Relaxed structures from a DFT study of interstitial Mn in Ga3AlP4 (P-43m)

They can include metastable forms and reference structures, such as a clean host or a free molecule. Learned potentials proposed many of the starting structures, and made any amorphous part.

A periodic cell (Al6Ga18MnP24, charge +3, atomic moments summing to 3.7 μB), relaxed in r2SCAN:
49
Lattice="-5.4595 -5.4595 5.4595 -5.4595 5.4595 5.4595 -5.4595 0 -10.9189" pbc="T T T"
P -6.823 1.321 -6.855
Ga -8.199 -2.624 -5.474
Al -5.457 -0.011 -5.462
Ga -8.198 2.589 -5.475
P -9.583 -4.082 -4.101
P -6.812 -1.36 -4.092
P -9.574 1.323 -4.093
P -4.085 1.351 -4.119
Ga -10.872 2.773 -2.797
Ga -10.982 -2.687 -2.692
Ga -8.181 -0.018 -2.736
Ga -2.744 -0.028 -2.74
Ga -5.379 2.634 -2.668
P -6.813 -4.084 -1.369
P -9.535 -1.388 -1.387
P -4.106 -1.372 -1.38
P -12.275 1.378 -1.388
P -6.84 1.354 -1.375
P -9.565 4.076 -1.359
Ga -8.188 -2.742 -0.006
Mn -13.656 -0.016 -0.015
Al -10.812 -0.008 -0.008
Al -5.471 -0.027 -0.014
Al -0.127 -0.01 -0.019
Ga -8.19 2.71 -0.014
P -4.099 1.354 1.343
P -6.839 4.097 1.345
P -12.273 -1.388 1.353
P -6.836 -1.373 1.353
P -9.54 1.373 1.373
Ga -5.553 2.638 2.641
Ga -5.484 -2.74 2.705
Ga -8.189 -0.024 2.715
Ga -2.758 -0.018 2.703
Ga -10.913 2.719 2.723
Ga -13.642 -0.016 2.819
P -6.857 -4.085 4.058
P -9.56 -1.36 4.084
P -4.126 -1.36 4.063
P -6.847 1.353 4.092
P -4.128 4.072 4.077
Ga -8.208 -2.748 5.442
Al -10.93 -0.018 5.445
Al -5.48 -0.013 5.435
Ga -8.209 2.717 5.433
P -6.833 -1.384 6.792
P -9.584 1.376 6.798
P -6.862 4.068 6.82
Ga -8.216 -0.013 8.072

A periodic cell (Al6Ga18MnP24, charge +1, atomic moments summing to 3.7 μB), relaxed in r2SCAN with forces of up to 0.19 eV/Å left:
49
Lattice="-5.4595 -5.4595 5.4595 -5.4595 5.4595 5.4595 -5.4595 0 -10.9189" pbc="T T T"
P -6.812 1.326 -6.84
P -9.549 4.062 -6.825
Ga -8.187 -2.688 -5.461
Al -5.45 -0.006 -5.452
Ga -8.188 2.62 -5.462
P -9.581 -4.086 -4.064
P -6.814 -1.366 -4.089
P -9.562 1.327 -4.08
Ga -10.871 2.762 -2.772
Ga -10.963 -2.697 -2.691
Ga -5.446 -2.721 -2.729
Ga -8.175 -0.007 -2.72
Ga -2.735 -0.001 -2.733
Ga -5.417 2.708 -2.7
P -6.805 -4.074 -1.359
P -9.54 -1.376 -1.366
P -4.091 -1.356 -1.366
P -12.252 1.373 -1.399
P -6.823 1.366 -1.366
P -9.548 4.085 -1.352
Ga -8.18 -2.729 0.01
Mn -13.643 -0.002 -0.003
Al -10.857 0.012 0.006
Al -5.457 0 -0.002
Al -0.055 0.012 -0.01
Ga -8.174 2.728 0.004
P -9.549 -4.095 1.355
P -12.286 -1.396 1.362
P -6.822 -1.356 1.362
P -9.538 1.378 1.377
P -4.089 1.367 1.36
P -6.83 4.114 1.356
Ga -5.467 -2.721 2.724
Ga -8.178 -0.001 2.728
Ga -2.738 -0.007 2.716
Ga -5.497 2.708 2.694
Ga -13.638 0.017 2.799
P -6.833 -4.082 4.078
P -4.099 -1.366 4.084
P -9.543 -1.345 4.098
P -6.822 1.365 4.1
Ga -8.198 -2.731 5.449
Al -5.463 -0.005 5.449
Ga -8.192 2.731 5.444
Al -10.916 0.001 5.457
P -6.826 -1.375 6.806
P -9.567 1.387 6.813
P -6.832 4.083 6.821
Ga -8.195 0.016 8.116

A periodic cell (Al6Ga18MnP24, charge -1, atomic moments summing to 2.6 μB), relaxed in r2SCAN:
49
Lattice="-5.4595 -5.4595 5.4595 -5.4595 5.4595 5.4595 -5.4595 0 -10.9189" pbc="T T T"
P -6.824 1.35 -6.827
Ga -8.186 -2.697 -5.462
Al -10.913 -0.001 -5.463
Al -5.46 -0.001 -5.457
Ga -8.187 2.696 -5.462
P -9.566 -4.099 -4.077
P -6.814 -1.362 -4.088
P -9.554 1.353 -4.091
Ga -10.929 -2.725 -2.719
Ga -8.187 -0.007 -2.728
Ga -2.727 0.001 -2.738
Ga -10.911 2.733 -2.737
Ga -5.443 2.711 -2.721
P -6.813 -4.083 -1.362
P -9.547 -1.371 -1.367
P -4.095 -1.355 -1.37
P -12.267 1.352 -1.387
P -6.825 1.364 -1.362
P -9.56 4.087 -1.349
Ga -8.179 -2.723 -0.002
Mn -13.64 0.007 -0.006
Al -10.889 -0.004 0.003
Al -5.456 0.005 -0.001
Al -0.021 -0.002 -0.003
Ga -8.187 2.729 0.004
P -9.544 -4.095 1.352
P -12.266 -1.367 1.386
P -6.815 -1.357 1.365
P -9.545 1.368 1.372
P -4.087 1.367 1.358
P -6.824 4.106 1.355
Ga -5.459 -2.731 2.73
Ga -8.185 -0.001 2.731
Ga -2.728 -0.008 2.722
Ga -10.914 2.73 2.727
Ga -5.472 2.711 2.718
Ga -13.643 -0.006 2.779
P -6.825 -4.095 4.085
P -9.549 -1.353 4.1
P -4.098 -1.362 4.085
P -6.827 1.36 4.102
Ga -8.185 -2.731 5.447
Al -10.917 0.007 5.457
Ga -8.191 2.735 5.454
P -6.814 -1.374 6.804
P -9.562 1.379 6.813
P -6.825 4.086 6.823
Ga -8.193 -0.007 8.128
P -9.564 -1.362 9.528

A periodic cell (Al6Ga18MnP24, charge -1, atomic moments summing to 3.6 μB), relaxed in r2SCAN with forces of up to 0.21 eV/Å left:
49
Lattice="-5.4595 -5.4595 5.4595 -5.4595 5.4595 5.4595 -5.4595 0 -10.9189" pbc="T T T"
P -6.816 1.336 -6.837
Ga -8.182 -2.644 -5.467
Al -5.455 -0.003 -5.463
Ga -8.18 2.673 -5.464
P -9.552 -4.072 -4.101
P -12.278 -1.368 -4.095
P -6.804 -1.346 -4.08
P -9.549 1.337 -4.093
Ga -10.89 2.745 -2.765
Ga -10.934 -2.715 -2.703
Ga -8.187 -0.01 -2.722
Ga -2.725 0.004 -2.731
Ga -5.422 2.694 -2.694
P -6.812 -4.082 -1.363
P -9.55 -1.37 -1.357
P -4.091 -1.365 -1.369
P -12.273 1.399 -1.376
P -6.827 1.359 -1.355
P -9.558 4.092 -1.364
Ga -8.18 -2.732 0.005
Mn -13.637 0.01 -0.007
Al -10.901 -0.007 -0.003
Al -5.455 0 -0.004
Al -0.027 -0.004 -0.002
Ga -8.185 2.728 -0.002
P -9.543 -4.1 1.356
P -12.27 -1.396 1.38
P -6.82 -1.363 1.363
P -9.554 1.371 1.361
P -4.085 1.357 1.35
P -6.825 4.099 1.352
Ga -5.466 -2.73 2.727
Ga -8.188 0.009 2.722
Ga -2.729 -0.012 2.721
Ga -10.908 2.727 2.729
Ga -5.485 2.694 2.69
Ga -13.64 -0.004 2.767
P -6.826 -4.087 4.092
P -9.545 -1.356 4.101
P -4.115 -1.345 4.08
P -6.829 1.362 4.099
P -4.111 4.069 4.089
Ga -8.189 -2.729 5.456
Al -10.916 0.006 5.458
Al -5.463 -0.001 5.463
Ga -8.193 2.727 5.451
P -9.564 1.378 6.822
P -6.826 4.088 6.819
Ga -8.191 -0.001 8.151

A periodic cell (Al6Ga18MnP24, charge -3), relaxed in r2SCAN with forces of up to 0.13 eV/Å left:
49
Lattice="-5.4595 -5.4595 5.4595 -5.4595 5.4595 5.4595 -5.4595 0 -10.9189" pbc="T T T"
P -6.785 -1.334 -9.571
Ga -8.143 0.001 -8.17
P -9.511 -1.374 -6.806
P -6.838 1.417 -6.79
Al -5.463 0.014 -5.468
Ga -8.188 -2.797 -5.431
Al -10.877 0.001 -5.448
Ga -8.187 2.817 -5.432
P -12.25 -1.358 -4.093
P -6.819 -1.365 -4.106
P -9.543 1.405 -4.09
P -9.622 -4.08 -4.023
Ga -10.882 -2.694 -2.683
Ga -5.457 -2.717 -2.73
Ga -8.188 0.005 -2.742
Ga -2.696 0.005 -2.742
Ga -10.938 2.741 -2.697
Ga -5.457 2.701 -2.707
P -6.821 -4.087 -1.368
P -4.075 -1.349 -1.372
P -12.265 1.325 -1.401
P -9.533 4.114 -1.362
P -9.544 -1.307 -1.323
P -6.828 1.344 -1.333
Ga -8.181 -2.711 -0.004
Al -16.307 0.04 0.01
Al -10.963 0.025 0.035
Al -5.439 -0.003 0.011
Ga -8.185 2.752 0.012
Mn -13.633 0.084 0.144
P -9.533 -4.103 1.36
P -12.195 -1.383 1.41
P -6.812 -1.348 1.382
P -9.549 1.382 1.372
P -4.052 1.353 1.353
P -6.783 4.09 1.37
Ga -13.621 -0.003 2.709
Ga -8.186 0.021 2.743
Ga -5.444 -2.709 2.753
Ga -5.39 2.72 2.76
P -6.798 -4.093 4.098
P -9.535 -1.357 4.11
P -6.803 1.364 4.115
Ga -8.146 -2.717 5.462
Al -10.911 0.016 5.455
Ga -8.165 2.758 5.472
P -9.563 1.404 6.81
Ga -8.178 0.022 8.15
P -9.55 -1.291 9.519

A periodic cell (Al6Ga18MnP24, charge -3, atomic moments summing to 2.4 μB), relaxed in r2SCAN:
49
Lattice="-5.4595 -5.4595 5.4595 -5.4595 5.4595 5.4595 -5.4595 0 -10.9189" pbc="T T T"
Ga -8.165 -0.006 -8.199
P -6.815 1.373 -6.832
Ga -8.186 -2.705 -5.464
Al -10.903 0.006 -5.455
Al -5.468 0.005 -5.462
Ga -8.183 2.742 -5.465
P -9.556 -4.088 -4.064
P -6.82 -1.351 -4.086
P -4.081 1.349 -4.093
P -9.552 1.375 -4.091
Ga -10.907 -2.691 -2.72
Ga -8.205 -0.006 -2.725
Ga -2.711 -0.008 -2.734
Ga -5.472 2.674 -2.718
Ga -10.923 2.764 -2.741
P -6.81 -4.08 -1.352
P -4.094 -1.37 -1.37
P -12.281 1.373 -1.409
P -9.564 -1.34 -1.334
P -6.835 1.34 -1.339
P -9.56 4.102 -1.35
Ga -8.192 -2.731 0.003
Al -16.328 0.005 -0.01
Mn -13.638 0.006 0
Al -10.968 0.004 0.005
Al -5.457 -0.011 -0.002
Ga -8.198 2.717 0.009
P -1.35 -1.344 1.333
P -4.08 1.34 1.337
P -12.263 -1.364 1.42
P -6.819 -1.371 1.364
P -9.567 1.356 1.368
P -6.81 4.07 1.358
Ga -5.462 -2.734 2.731
Ga -8.2 -0.008 2.729
Ga -10.912 2.723 2.726
Ga -5.441 2.677 2.716
Ga -13.642 0 2.772
P -6.808 -4.102 4.09
P -9.561 -1.388 4.096
P -4.095 -1.348 4.083
P -6.831 1.348 4.093
Ga -8.177 -2.742 5.446
Al -10.918 -0.004 5.456
Ga -8.182 2.73 5.451
P -6.813 -1.359 6.806
P -9.569 1.384 6.804
Ga -8.191 0.004 8.132
P -9.565 -1.357 9.497

A periodic cell (Al6Ga18MnP24, charge +5, atomic moments summing to 2.3 μB), relaxed in r2SCAN:
49
Lattice="-5.4595 -5.4595 5.4595 -5.4595 5.4595 5.4595 -5.4595 0 -10.9189" pbc="T T T"
P -6.813 1.316 -6.85
Ga -8.184 -2.566 -5.464
Ga -8.187 2.578 -5.462
Al -5.456 0.009 -5.436
P -9.52 -4.149 -4.134
P -6.795 -1.358 -4.071
P -9.561 1.314 -4.073
Ga -10.791 2.857 -2.858
Ga -8.142 0.009 -2.719
Ga -2.75 -0.018 -2.725
Ga -11.033 -2.606 -2.614
Ga -5.297 2.617 -2.605
P -9.48 -1.393 -1.386
P -4.104 -1.358 -1.375
P -6.826 1.386 -1.365
P -6.791 -4.074 -1.348
P -14.977 -1.33 -1.319
P -12.316 1.315 -1.324
P -9.566 4.073 -1.314
Ga -8.148 -2.73 0.026
Mn -13.648 0.007 -0.004
Al -10.745 -0.002 0.003
Al -5.46 -0.01 -0.004
Al -0.172 -0.003 -0.006
Ga -8.168 2.714 0.016
P -9.531 -4.089 1.336
P -12.324 -1.329 1.322
P -6.808 -1.359 1.371
P -1.436 -1.397 1.385
P -9.517 1.382 1.398
P -4.083 1.38 1.358
P -6.836 4.128 1.357
Ga -5.609 2.613 2.596
Ga -5.471 -2.735 2.718
Ga -8.157 -0.015 2.721
Ga -2.771 0.007 2.719
Ga -10.903 2.722 2.734
Ga -13.637 0.001 2.894
P -6.854 -4.076 4.056
P -4.12 -1.359 4.069
P -9.535 -1.328 4.099
P -6.837 1.372 4.119
Ga -8.204 -2.745 5.436
Al -5.46 0.007 5.433
Ga -8.224 2.726 5.426
Al -10.917 -0.009 5.457
P -6.812 -1.384 6.771
P -9.582 1.385 6.803
Ga -8.194 0.006 8.021

A periodic cell (Al6Ga18MnP24, charge +5, atomic moments summing to 3.7 μB), relaxed in r2SCAN:
49
Lattice="-5.4595 -5.4595 5.4595 -5.4595 5.4595 5.4595 -5.4595 0 -10.9189" pbc="T T T"
P -6.818 1.331 -6.84
Ga -8.182 -2.613 -5.467
Ga -8.186 2.601 -5.462
Al -5.463 -0.007 -5.442
P -9.566 -4.101 -4.092
P -6.8 -1.362 -4.074
P -9.555 1.326 -4.079
Ga -10.833 2.786 -2.818
Ga -10.983 -2.691 -2.663
Ga -8.154 -0.018 -2.724
Ga -2.744 -0.013 -2.735
Ga -5.334 2.639 -2.632
P -6.803 -4.069 -1.355
P -9.514 -1.388 -1.383
P -4.1 -1.35 -1.372
P -12.278 1.354 -1.361
P -6.84 1.383 -1.369
P -15.001 -1.337 -1.341
P -9.573 4.077 -1.334
Ga -8.151 -2.732 0.024
Mn -13.645 0.024 -0.001
Al -10.766 -0.004 0.013
Al -5.454 -0.001 -0.004
Al -0.146 -0.009 -0.02
Ga -8.166 2.722 0.015
P -9.547 -4.084 1.336
P -12.298 -1.338 1.349
P -1.41 -1.387 1.388
P -6.816 -1.349 1.365
P -9.518 1.391 1.391
P -4.071 1.378 1.364
P -6.829 4.131 1.353
Ga -5.568 2.636 2.616
Ga -5.464 -2.735 2.724
Ga -8.162 -0.005 2.722
Ga -2.76 -0.013 2.73
Ga -10.908 2.724 2.729
Ga -13.63 -0.011 2.865
P -6.857 -4.072 4.06
P -4.12 -1.36 4.077
P -9.537 -1.325 4.1
P -6.822 1.385 4.122
Ga -8.203 -2.741 5.435
Al -5.461 -0.011 5.443
Ga -8.222 2.73 5.427
Al -10.913 0.007 5.455
P -6.81 -1.386 6.798
P -9.57 1.393 6.812
Ga -8.198 -0.006 8.043

A periodic cell (Al6Ga18MnP24, charge -2, atomic moments summing to 2 μB), relaxed in r2SCAN with forces of up to 0.10 eV/Å left:
49
Lattice="-5.4595 -5.4595 5.4595 -5.4595 5.4595 5.4595 -5.4595 0 -10.9189" pbc="T T T"
Ga -8.174 -0.006 -8.197
P -6.826 1.374 -6.824
Ga -8.187 -2.726 -5.462
Al -10.904 0.005 -5.461
Al -5.468 0.003 -5.458
Ga -8.186 2.748 -5.464
P -9.56 -4.111 -4.061
P -6.823 -1.363 -4.088
P -9.548 1.377 -4.095
P -4.084 1.354 -4.099
Ga -10.906 -2.721 -2.725
Ga -8.201 -0.005 -2.726
Ga -2.716 -0.006 -2.734
Ga -10.928 2.739 -2.732
Ga -5.467 2.695 -2.725
P -6.814 -4.078 -1.351
P -4.096 -1.359 -1.372
P -12.277 1.35 -1.408
P -9.562 -1.354 -1.348
P -6.833 1.349 -1.35
P -9.562 4.086 -1.345
Ga -8.191 -2.72 0.001
Al -16.345 0.001 -0.011
Mn -13.64 0.01 -0.003
Al -10.949 0 0.006
Al -5.457 -0.005 -0.002
Ga -8.197 2.72 0.011
P -4.079 1.35 1.345
P -6.818 -1.361 1.367
P -12.258 -1.35 1.424
P -9.564 1.359 1.369
P -6.818 4.088 1.359
Ga -5.458 -2.73 2.729
Ga -8.196 -0.006 2.729
Ga -10.915 2.729 2.726
Ga -5.446 2.695 2.721
Ga -13.643 -0.005 2.787
P -6.808 -4.099 4.087
P -9.557 -1.368 4.097
P -4.091 -1.362 4.087
P -6.828 1.353 4.096
Ga -8.176 -2.737 5.442
Al -10.918 0 5.458
Ga -8.181 2.742 5.452
P -6.809 -1.375 6.801
P -9.56 1.385 6.803
P -6.811 4.104 6.805
Ga -8.189 -0.003 8.121
P -9.572 -1.345 9.49

A periodic cell (Al6Ga18MnP24, atomic moments summing to 3.2 μB), relaxed in r2SCAN:
49
Lattice="-5.4595 -5.4595 5.4595 -5.4595 5.4595 5.4595 -5.4595 0 -10.9189" pbc="T T T"
P -6.817 1.337 -6.836
Ga -8.18 -2.652 -5.471
Al -5.453 0 -5.455
Ga -8.178 2.655 -5.463
P -9.551 -4.091 -4.102
P -6.808 -1.352 -4.083
P -9.549 1.337 -4.094
Ga -10.883 2.737 -2.764
Ga -10.935 -2.731 -2.713
Ga -8.184 -0.008 -2.721
Ga -2.732 -0.005 -2.733
P -6.814 -4.079 -1.359
P -9.55 -1.379 -1.366
P -4.098 -1.362 -1.368
P -12.264 1.408 -1.383
P -6.822 1.367 -1.367
P -9.557 4.084 -1.353
Ga -8.183 -2.725 0.005
Mn -13.628 0.002 -0.008
Al -10.89 -0.004 -0.002
Al -5.457 0.001 -0.004
Al -0.06 -0.004 -0.007
Ga -8.184 2.725 -0.001
P -9.543 -4.097 1.357
P -12.275 -1.401 1.39
P -6.817 -1.359 1.364
P -9.551 1.37 1.365
P -4.086 1.363 1.355
P -6.832 4.109 1.351
Ga -5.461 -2.729 2.726
Ga -8.184 0.003 2.722
Ga -2.735 -0.008 2.721
Ga -10.914 2.729 2.726
Ga -5.485 2.712 2.692
Ga -10.872 -2.748 2.761
Ga -13.634 -0.01 2.792
P -6.836 -4.084 4.082
P -4.112 -1.351 4.081
P -9.541 -1.342 4.106
P -6.825 1.368 4.093
P -4.115 4.072 4.097
Ga -8.192 2.73 5.449
Ga -8.19 -2.727 5.455
Al -10.916 0.008 5.461
Al -5.467 0.003 5.454
P -6.819 -1.374 6.816
P -9.556 1.377 6.822
P -6.833 4.079 6.828
Ga -8.183 0.004 8.145

A periodic cell (Al6Ga18MnP24, atomic moments summing to 4.1 μB), relaxed in r2SCAN with forces of up to 0.19 eV/Å left:
49
Lattice="-5.4595 -5.4595 5.4595 -5.4595 5.4595 5.4595 -5.4595 0 -10.9189" pbc="T T T"
P -6.808 1.325 -6.846
P -9.554 4.057 -6.821
Ga -8.186 -2.673 -5.464
Al -5.45 -0.006 -5.46
Ga -8.186 2.62 -5.461
P -9.579 -4.077 -4.068
P -6.812 -1.354 -4.088
P -9.563 1.323 -4.078
Ga -10.867 2.78 -2.778
Ga -10.962 -2.678 -2.688
Ga -5.446 -2.722 -2.729
Ga -8.182 -0.012 -2.717
Ga -2.725 -0.001 -2.732
Ga -5.416 2.688 -2.695
P -6.803 -4.071 -1.357
P -9.545 -1.37 -1.354
P -4.089 -1.36 -1.368
P -12.25 1.385 -1.402
P -6.823 1.358 -1.36
P -9.542 4.097 -1.359
Ga -8.181 -2.733 0.012
Mn -13.64 -0.002 -0.007
Al -10.871 0.015 0.006
Al -5.456 -0.001 -0.002
Al -0.043 0.012 -0.009
Ga -8.175 2.725 0
P -9.543 -4.103 1.358
P -12.28 -1.402 1.36
P -6.824 -1.36 1.362
P -9.544 1.382 1.376
P -4.09 1.357 1.356
P -6.824 4.098 1.355
Ga -5.469 -2.721 2.725
Ga -8.187 0.001 2.727
Ga -2.731 -0.012 2.716
Ga -5.494 2.687 2.691
Ga -13.63 0.018 2.784
P -6.831 -4.079 4.082
P -9.548 -1.359 4.1
P -4.105 -1.354 4.085
P -6.83 1.358 4.099
Ga -8.192 2.727 5.443
Ga -8.199 -2.734 5.454
Al -10.917 0.001 5.458
Al -5.466 -0.006 5.458
P -6.833 -1.364 6.815
P -9.573 1.39 6.812
P -6.829 4.089 6.811
Ga -8.203 0.02 8.128

A periodic cell (Al6Ga18MnP24, charge +2, atomic moments summing to 4.4 μB), relaxed in r2SCAN:
49
Lattice="-5.4595 -5.4595 5.4595 -5.4595 5.4595 5.4595 -5.4595 0 -10.9189" pbc="T T T"
P -6.832 1.323 -6.852
Ga -8.197 -2.639 -5.473
Al -5.465 -0.008 -5.461
Ga -8.198 2.624 -5.475
P -9.594 -4.088 -4.088
P -6.815 -1.369 -4.091
P -9.567 1.325 -4.099
P -4.092 1.346 -4.116
Ga -10.871 2.771 -2.799
Ga -10.983 -2.69 -2.689
Ga -8.18 -0.012 -2.735
Ga -2.744 -0.021 -2.743
Ga -5.396 2.66 -2.685
P -6.819 -4.089 -1.364
P -9.532 -1.393 -1.386
P -4.107 -1.371 -1.382
P -12.261 1.372 -1.4
P -6.833 1.352 -1.375
P -9.567 4.072 -1.354
Ga -8.185 -2.744 0.005
Mn -13.655 -0.011 -0.015
Al -10.819 -0.008 -0.01
Al -5.47 -0.02 -0.014
Al -0.119 -0.009 -0.016
Ga -8.186 2.707 -0.009
P -4.106 1.353 1.345
P -6.844 4.094 1.341
P -12.26 -1.397 1.37
P -6.831 -1.372 1.353
P -9.543 1.368 1.372
Ga -5.478 -2.741 2.705
Ga -8.193 -0.022 2.716
Ga -2.76 -0.014 2.704
Ga -10.918 2.718 2.725
Ga -5.541 2.662 2.655
Ga -13.65 -0.008 2.817
P -6.85 -4.091 4.06
P -9.556 -1.365 4.09
P -4.122 -1.37 4.065
P -6.845 1.348 4.087
P -4.138 4.064 4.062
Ga -8.211 -2.752 5.436
Al -10.93 -0.017 5.446
Al -5.475 -0.009 5.433
Ga -8.215 2.715 5.423
P -6.83 -1.39 6.785
P -9.578 1.368 6.795
P -6.866 4.063 6.817
Ga -8.205 -0.009 8.072

A periodic cell (Al6Ga18MnP24, charge +4, atomic moments summing to 3.1 μB), relaxed in r2SCAN with forces of up to 0.11 eV/Å left:
49
Lattice="-5.4595 -5.4595 5.4595 -5.4595 5.4595 5.4595 -5.4595 0 -10.9189" pbc="T T T"
P -6.831 1.315 -6.851
Ga -8.194 -2.622 -5.479
Al -5.471 -0.011 -5.454
Ga -8.198 2.587 -5.474
P -9.577 -4.115 -4.102
P -6.813 -1.374 -4.089
P -9.569 1.311 -4.093
Ga -10.838 2.793 -2.832
Ga -11 -2.687 -2.673
Ga -8.171 -0.021 -2.736
Ga -2.753 -0.023 -2.74
Ga -5.333 2.614 -2.637
P -6.813 -4.083 -1.368
P -15.017 -1.353 -1.353
P -9.527 -1.398 -1.395
P -4.108 -1.368 -1.385
P -12.29 1.34 -1.373
P -6.845 1.365 -1.382
P -9.577 4.068 -1.345
Ga -8.178 -2.739 -0.002
Mn -13.658 0.009 -0.013
Al -10.776 -0.012 -0.002
Al -5.469 -0.022 -0.018
Al -0.157 -0.019 -0.025
Ga -8.185 2.71 -0.005
P -9.548 -4.106 1.325
P -12.305 -1.354 1.334
P -4.09 1.36 1.346
P -6.841 4.111 1.344
P -6.831 -1.368 1.351
P -1.423 -1.398 1.376
P -9.533 1.377 1.379
Ga -5.591 2.613 2.6
Ga -5.489 -2.74 2.702
Ga -8.177 -0.019 2.71
Ga -2.774 -0.017 2.717
Ga -10.912 2.719 2.726
Ga -13.64 -0.02 2.851
P -6.862 -4.087 4.053
P -4.132 -1.375 4.066
P -9.552 -1.344 4.087
P -6.843 1.362 4.107
Ga -8.208 -2.749 5.43
Al -10.929 -0.01 5.443
Al -5.475 -0.015 5.431
Ga -8.223 2.724 5.427
P -6.826 -1.395 6.784
P -9.587 1.378 6.797
Ga -8.212 -0.014 8.03

A periodic cell (Al6Ga18MnP24, charge +2, atomic moments summing to 4.4 μB), relaxed in r2SCAN:
49
Lattice="-5.4595 -5.4595 5.4595 -5.4595 5.4595 5.4595 -5.4595 0 -10.9189" pbc="T T T"
P -6.804 1.343 -6.845
Al -5.447 -0.034 -5.491
Ga -8.169 2.698 -5.487
Ga -8.181 -2.767 -5.382
P -9.558 -4.145 -4.101
P -6.802 -1.387 -4.116
P -9.518 1.315 -4.136
P -4.096 1.337 -4.135
Ga -10.908 -2.76 -2.752
Ga -2.744 -0.035 -2.79
Ga -10.795 2.703 -2.766
Ga -5.457 2.687 -2.768
Ga -8.167 -0.038 -2.747
P -9.546 -1.396 -1.41
P -4.111 -1.383 -1.422
P -12.256 1.308 -1.386
P -6.814 1.333 -1.402
P -9.525 4.071 -1.379
Ga -8.202 -2.773 -0.045
Al -10.867 -0.077 0.009
Al -5.465 -0.035 -0.043
Ga -8.169 2.681 -0.035
P -12.28 -1.403 1.334
P -6.849 -1.387 1.305
P -9.548 1.344 1.328
P -4.112 1.347 1.31
P -6.829 4.061 1.332
Ga -5.581 -2.76 2.686
Ga -13.626 -0.046 2.701
Ga -8.208 -0.039 2.68
Ga -2.73 0.083 2.692
Ga -10.916 2.682 2.692
Ga -5.47 2.702 2.678
P -9.552 -1.399 4.047
P -6.817 1.315 4.028
P -6.854 -4.144 4.063
P -4.12 -1.381 4.085
P -12.287 1.342 4.053
P -4.104 4.03 4.071
Ga -8.196 2.693 5.306
Ga -8.206 -2.757 5.41
Al -10.968 -0.078 5.372
Al -5.498 0.012 5.465
P -6.809 -1.43 6.774
P -9.577 1.307 6.769
P -6.798 4.08 6.76
Ga -8.187 -0.146 8.151
Mn -8.187 2.707 8.152
Al -10.875 0.012 10.839

A periodic cell (Al6Ga18MnP24, atomic moments summing to 3.2 μB), relaxed in r2SCAN with forces of up to 0.20 eV/Å left:
49
Lattice="-5.4595 -5.4595 5.4595 -5.4595 5.4595 5.4595 -5.4595 0 -10.9189" pbc="T T T"
P -9.539 -1.344 -6.838
P -6.824 1.364 -6.84
Ga -8.161 -2.707 -5.505
Al -5.409 0.035 -5.511
Ga -8.181 2.742 -5.487
P -6.76 -1.295 -4.158
P -9.563 -4.106 -4.11
P -9.547 1.39 -4.126
Ga -10.994 -2.725 -2.76
Ga -8.14 0.075 -2.784
Mn -8.197 -2.667 -2.721
Ga -2.703 0.006 -2.748
Ga -10.906 2.744 -2.75
P -9.555 -1.361 -1.374
P -4.072 -1.344 -1.378
P -12.266 1.372 -1.388
P -6.794 1.389 -1.379
P -9.534 4.09 -1.384
Al -10.908 0.023 -0.012
Al -5.442 0.018 -0.021
Ga -8.168 2.742 -0.016
Ga -8.163 -2.725 0.066
P -12.247 -1.373 1.322
P -9.534 1.372 1.346
P -4.075 1.378 1.344
P -6.802 4.106 1.343
P -9.536 -4.094 1.365
P -6.791 -1.34 1.357
Ga -10.894 -2.715 2.715
Ga -5.436 -2.716 2.718
Ga -13.617 -0.066 2.698
Ga -8.164 0.02 2.712
Ga -2.717 0.006 2.705
Ga -5.437 2.74 2.705
Ga -10.869 2.755 2.701
P -6.811 -4.071 4.07
P -9.532 -1.344 4.067
P -12.265 1.355 4.097
P -6.802 1.385 4.076
Ga -8.181 -2.718 5.432
Al -5.443 0.018 5.44
Ga -8.165 2.745 5.436
Al -10.878 0.006 5.456
P -6.826 -1.339 6.789
P -9.533 1.395 6.807
P -6.805 4.109 6.805
Ga -8.179 0.02 8.166
P -9.534 -1.349 9.526
Al -10.919 0.003 10.876

A periodic cell (Al6Ga18MnP24, charge -1, atomic moments summing to 2.7 μB), relaxed in r2SCAN:
49
Lattice="-5.4595 -5.4595 5.4595 -5.4595 5.4595 5.4595 -5.4595 0 -10.9189" pbc="T T T"
P -6.805 -1.348 -9.547
Ga -8.175 0.019 -8.194
P -9.539 -1.339 -6.827
P -6.814 1.368 -6.816
Ga -8.169 -2.721 -5.509
Al -10.895 0.02 -5.458
Al -5.44 0.017 -5.459
Ga -8.171 2.746 -5.463
P -9.559 -4.079 -4.122
P -6.776 -1.354 -4.11
P -12.268 -1.343 -4.108
P -9.536 1.384 -4.101
Ga -10.949 -2.719 -2.73
Mn -8.171 -2.693 -2.736
Ga -13.629 0.018 -2.742
Ga -2.702 0.019 -2.726
Ga -8.17 0.054 -2.726
Ga -10.894 2.746 -2.733
P -14.99 -1.343 -1.37
P -4.062 -1.336 -1.352
P -12.257 1.373 -1.381
P -6.792 1.388 -1.364
P -9.54 4.106 -1.357
P -9.563 -1.351 -1.339
Al -16.364 0.005 -0.004
Al -10.905 0.023 0.006
Al -5.44 0.02 -0.002
Ga -8.165 2.745 -0.004
Ga -8.166 -2.722 0.05
P -9.539 -4.091 1.376
P -12.261 -1.354 1.359
P -6.793 -1.341 1.367
P -9.524 1.376 1.358
P -4.076 1.39 1.357
P -6.806 4.112 1.365
Ga -10.895 -2.712 2.727
Ga -5.434 -2.71 2.727
Ga -13.632 -0.016 2.725
Ga -8.16 0.02 2.725
Ga -10.845 2.741 2.738
Ga -5.436 2.75 2.726
P -6.797 -4.07 4.092
P -9.529 -1.342 4.087
P -12.242 1.379 4.117
P -6.798 1.388 4.096
Ga -8.168 -2.711 5.449
Al -10.894 0.006 5.461
Ga -8.163 2.749 5.463
P -9.533 1.39 6.82
